DFT results

DD-r2SCANH with spin-orbit coupling run on wurtzite GaN (space group P63mc) finished: DD-r²SCANH E_g(min. direct) − E_g(fundamental) = 0.00 eV
DFT-PBEsol run on La3MgBi5 (space group P63/mcm) finished: calculated VBM–CBM gap = 0.00 eV
r2SCAN+rVV10 run on Nb3S2 (space group I4/mmm) finished: mass per unit volume = 6.61 g/cm³, energy above the lowest-energy combination of other phases = 69 meV atom⁻¹, cohesive energy of the solid = 6.18 eV/atom, DOS at the Fermi level = 0.41 per eV per atom
DFT (r2SCAN) run on RbCo2Al9 (space group P6/mmm), (20-21) slab, NM calculation finished: surface energy σ = 1.27 J m⁻²
DFT (r2SCAN) run on ScTi3As2 (space group I4mm) finished: mass per unit volume = 5.55 g/cm³, energy above the lowest-energy combination of other phases = 14 meV atom⁻¹, cohesive energy of the solid = 4.99 eV/atom, DOS at the Fermi level = 0.57 per eV per atom
DFT-PBEsol run on In5Bi3 (space group I4/mcm) finished: net spin moment = 0.00 μB per atom
r2SCAN+U run on nickelic oxide (Ni2O3) (space group R-3c) finished: calculated VBM–CBM gap = 0.00 eV
r2SCAN+rVV10 run on antiperovskite Sc3PbB finished: G-modulus = 74 GPa, Young's modulus E = 172 GPa
DFT (r2SCAN) run on ditin trioxide (Sn2O3) (space group R-3) finished: calculated VBM–CBM gap = 2.95 eV
DFT (r2SCAN) run on Zr3NbC4 (space group R-3m), interstitial Cl finished: change in total magnetic moment of the cell on adding one Cl atom = 0.00 Bohr magnetons
DFT (r2SCAN) run on Zr2Ir3Si5 (space group Ibam), (101) slab finished: surface energy σ = 1.52 J m⁻²
r2SCAN+U run on Sr16Cu7CrO28 (space group P1) finished: B_0 = 102 GPa
the study of doping limits (r2SCAN, against HSE06's band edges) run on wurtz-stannite Li2CdSiS4 finished: n-type doping limit below the conduction band minimum = 1.06 eV, E_F − E_V at the p-type doping limit = 0.96 eV
the study of doping limits (r2SCAN, against HSE06's band edges) run on CuAu2AsO4 (space group P1) finished: n-type doping limit below the conduction band minimum = 0.96 eV
DFT (r2SCAN) run on Ti2MoIn (space group Fm-3m), (110) slab finished: vacuum work function = 4.56 eV
r2SCAN+rVV10 run on Zn3Te2Se (space group Cc) finished: mass per unit volume = 5.62 g/cm³, energy above the lowest-energy combination of other phases = 13 meV atom⁻¹, cohesive energy of the solid = 2.75 eV/atom
DFT (r2SCAN) run on Mg7TcBe8Si16P32 (space group P1) finished: maximum local magnetic moment = 0.32 Bohr magnetons, magnetization = 0.00 T, energetic preference for ferromagnetism over the lowest-lying alternative ordering = -2 meV per magnetic atom
DFT-PBEsol run on Mo2Si (space group I4/mcm) finished: net spin moment = 0.00 μB per atom
r2SCAN+U run on CaMg24Zn3Ni4O32 (space group I4/mmm), (100) surface finished: surface energy σ = 1.04 J m⁻²
r2SCAN+rVV10 run on lead polonide (PbPo) (space group Fm-3m) finished: mass per unit volume = 9.51 g/cm³, energy above the lowest-energy combination of other phases = -144 meV atom⁻¹, cohesive energy of the solid = 3.10 eV/atom; vs experiment: density 9.6 g/cm³ (halite)
DFT (r2SCAN) run on Cu5Si (space group P-62m), (10-10) surface finished: vacuum work function = 4.71 eV
DFT (r2SCAN) run on Mg2CdTe3 (space group Cmc21), (110) slab finished: surface energy σ = 0.30 J m⁻²
DFT (r2SCAN) run on Tl3BiTe (space group P4/nmm) finished: formation energy per atom = -0.16 eV/atom
hybrid DFT (HSE06) run on BaSm2Te4 (space group Pnma) (remark: 4f levels left out) finished: calculated VBM–CBM gap = 1.34 eV
hybrid DFT (HSE06) run on BiInTe (space group P21/m) finished: calculated VBM–CBM gap = 0.74 eV
r2SCAN+rVV10 run on Sc5Sn3 (space group P63/mcm) finished: mass per unit volume = 5.20 g/cm³, energy above the lowest-energy combination of other phases = -84 meV atom⁻¹, cohesive energy of the solid = 4.72 eV/atom, DOS at the Fermi level = 0.62 per eV per atom
DFT (r2SCAN) run on ZrMoO5 (space group C2/c), (100) slab finished: ionization potential = 7.55 eV
a hydrogen-like model (on r2SCAN's band mass) run on chalcopyrite CuBSe2 (space group I-42d), Be on B's site (remark: a hydrogen-like estimate) finished: depth of the defect's deepest level from the nearer band edge = 0.07 eV, acceptor level above the VBM = 0.07 eV
DFT-PBEsol run on Ta3GaC (space group Cmcm) finished: B_0 = 233 GPa
r2SCAN+rVV10 run on orthorhombic zinc germanium dinitride, (010) slab, against: GaN finished: semilocal IP = 6.32 eV, semilocal EA = 4.06 eV
r2SCAN+rVV10 run on LaPt2Ge2 (space group P4/nmm), (102) surface finished: surface energy σ = 1.46 J m⁻²
DFT (r2SCAN) run on Zr3Ta2Ga3 (space group P63/mcm), (0001) slab finished: surface energy σ = 2.30 J m⁻²